First-principles data

When trigonal ScTlSe2O8 [#164] is calculated with HSE (remark: doubtful: it includes the strain energy of another functional's geometry), the formation energy is -1.4 eV per atom.

We ran HSE on Co8Ru [I4/mmm] and found that its formation energy is -0.1 eV per atom.

We ran GGA-PBEsol on tetragonal ScIrFeB2 [#119] and found that its formation energy is -0.6 eV per atom.

We ran MACE-MPA-0 (machine-learned potential) on monoclinic Na6Si2O7 (hexasodium disilicate) [#12] and found that its formation energy is -2.3 eV per atom. In the lab, Na6Si2O7 (phase not stated) shows a formation enthalpy of -3583 kJ/mol (298 K).

When MnAl2SnO6 [R3] is calculated with GAM, the formation energy is -1.9 eV per atom.

We ran rSCAN on Sn6SiC [P3m1] (remark: doubtful: it includes the strain energy of another functional's geometry) and found that its formation energy is 0.5 eV per atom.

When orthorhombic BaTiP2 [#63] is calculated with GGA-PBEsol, the formation energy is -1.0 eV per atom.

We ran HSE on rhombohedral Ti2SiN [#166] and found that its formation energy is -1.2 eV per atom.

We ran vdW-DF3-opt1 on Mg2Al2S3Te2 [P-3m1] (remark: doubtful: it includes the strain energy of another functional's geometry) and found that its formation energy is -1.1 eV per atom.

We ran HSE on monoclinic Co2Ag2CuRu [#12] (remark: doubtful: it includes the strain energy of another functional's geometry) and found that its formation energy is 0.3 eV per atom.

We ran MS-B86bl on tetragonal Al4N2AsSb [#115] and found that its formation energy is -0.4 eV per atom.

We ran GGA-PBEsol on FeNi4In5 [P4/mmm] and found that its formation energy is -0.1 eV per atom.